First-principles data

ScCu4Al6Si2H (Imm2) | r2SCAN | net magnetization 0.00 Bohr magnetons per atom
La2MoO6 (I-42m) | r2SCAN | net magnetization 0.00 Bohr magnetons per atom
MnP-type platinum monogermanide (Pnma) | r2SCAN | net magnetization 0.00 Bohr magnetons per atom
CuGaI2 (P-3m1) | HSE06+D3 | net magnetization 0.00 Bohr magnetons per atom